Calculated properties

[r2SCAN ΔSCF on HSE06 geometries] amorphous ZrO2 on amorphous SiO2, O atom (bonded to 2 Si at 1.65 to 1.66 Å and 1 Zr at 2.37 Å; 3.6 Å from the defect's centre; 0.7 Å into the amorphous SiO2 from the interface) at interstitial H (charge +1; 0.9 Å into the amorphous ZrO2 from the interface) in a stack (remark: atoms' shifts narrowly missed their lab check; one small model of the interface; includes a wider rearrangement of the stack; includes this model's interface dipole): core-level shift (CLS) of O 1s from its mean binding energy inside the pristine (defect-free) amorphous ZrO2 = 2.42 eV
[PBEsol ΔSCF on HSE06 geometries] nitrided SiO2 on the polar faces of 4H-SiC, O atom (bonded to 2 Si at 1.65 Å with an angle of 134°; 1.5 Å from the defect's centre; 0.9 Å into the amorphous SiO2 from the interface at the Si face (0001) of 4H-SiC) at an O vacancy with added H (charge 0; spin moment 1 μB; 1.6 Å into the amorphous SiO2 from the interface at the Si face (0001) of 4H-SiC) in a stack (remark: atoms' shifts narrowly missed their lab check; one small model of the interface; the mean of any spin-split line; a lower structure may be missing): O 1s BE shift vs. the same atom without the defect = -0.08 eV
[HSE06 ΔSCF on r2SCAN geometries] indium gallium oxide (amorphous, 1 In per 2 Ga), O atom (neighbours Ga at 1.89 Å (which has 4 O), Ga at 1.89 Å (3 O), In at 2.18 Å (5 O); 2.8 Å from the defect) at interstitial H (charge -1; as H on metal; nearest metals Ga at 1.6 Å, Ga at 2.2 Å, Ga at 2.6 Å, In at 2.8 Å and Ga at 3.1 Å) (remark: not checked against measurements; a learned potential made the glass; usually not the lowest form at this charge; without the cell's charged background, about 0.2 eV higher per unit of positive charge): O 1s core-level binding energy shift relative to the O average in the defect-free film = -0.15 eV
[HSE06 ΔSCF] HfO2/SiO2 on a (001)-oriented silicon substrate, O atom (bonded to 3 Hf at 2.01 to 2.21 Å; 0.3 Å from the defect's centre; 3.2 Å into the amorphous HfO2 from the SiO2/HfO2 interface nearest the channel's upper face) at an O vacancy (charge +2; 3.5 Å into the amorphous HfO2 from the SiO2/HfO2 interface nearest the channel's upper face) in a stack (remark: atoms' shifts narrowly missed their lab check; one small model of the interface; atoms move off their sites; the defect has rebonded away from its first site; a final state kept from drawing electrons into an empty level; includes this model's interface dipole): O 1s XPS chemical shift from the mean line inside the amorphous SiO2 on the top face of the channel in the defect-free stack = -0.89 eV